When neutral interstitial H in germanium monosulfide [Amm2] (in the germanium-rich limit, using a cell of 24 atoms) is calculated with HSE (remark: doubtful: it includes the strain energy of another functional's geometry), the E_f is 0.89 eV.
When a neutral Ta vacancy (15-fold site) in Ta4Rh3 [P6/mmm] (28-atom cell, Rh-rich) is calculated with OFR2 (remark: doubtful: it includes the strain energy of another functional's geometry), the E_f is 3.32 eV.